Simulation summary

Crystal & Space group & System & Functional & Remark & Result \\
\hline
AlPdSrBa(11-20) & R3m & 11.0 Å film & LDA & - & work function Φ 2.91 eV \\
Zn2BeSTe2(10-10) & P6_3mc & 3.5 Å film & HSE12+SOC & - & ionization energy 5.87 eV \\
ZnGa2O4 (zinc gallate) & Imma & Mg on the Zn site, 1 in 4 & r2SCAN-L & doubtful: it includes the strain energy of another functional's geometry & ΔE_sub -3.09 eV \\
Al3NiCuIrY3 & P-6 & - & LDA & - & electronic density of states near the Fermi level (within about 0.4 eV) 0.784 states/eV per atom \\
VPt2S3Se3 & Cm & sheet, 1 layer & r2SCAN+D3(BJ) & doubtful & CBM depth below vacuum 4.89 eV \\
CuIrLaCa(110) & Amm2 & 8.6 Å film & BEEF-vdW & doubtful: it includes the strain energy of another functional's geometry & surface energy per unit area 0.83 J m-2 \\
Pt2MoSi3 & Pmc2_1 & W on the Mo site, 1 in 4 & HSE06 & - & ΔE_sub 0.60 eV \\
IrTi4Zr & C2/m & - & LDA & - & electronic density of states near the Fermi level (within about 0.4 eV) 1.208 states/eV per atom \\
PbMg2SiP4 & I-4 & - & HSE06 & - & calculated VBM–CBM gap 1.64 eV \\
Ti2Hf3S5Se5 & Cm & 2D form, 1 layer & optB88-vdW & doubtful: it includes the strain energy of another functional's geometry & E_f -1.45 eV atom⁻¹ \\
SnMn(10-11) & P6/mmm & 10.6 Å film & optB86b-vdW & doubtful: it includes the strain energy of another functional's geometry & surface energy per unit area 1.72 J m-2 \\
Al7Cu2Ag5 & P-6m2 & - & PET-OMAD-S (machine-learned potential) & - & elastic constant C44 44.33 GPa; Hill-averaged Poisson ratio 0.334 \\
HgCu2SiSSe3 & Cm & - & HSE06 & - & shortest interatomic distance d_min 2.147 Å \\
NiCo3Pd4Ge4 & I-42m & - & PBEsol & - & atomic volume 13.2 Å³/atom \\
cubic magnesium germanide & - & Ta on the Mg site, 1 in 32 & vdW-DF & doubtful: the moment doesn't fit the electron count, so bands are partly filled on this k-mesh & cell spin magnetic moment 1.296 μ_B; highest spin magnetic moment among all atomic sites 0.757 μ_B \\
Pt3Pd2Zn4 & P-3m1 & (0001) surface, 8.0 Å film & r2SCAN+rVV10+SOC & - & work function Φ 5.05 eV \\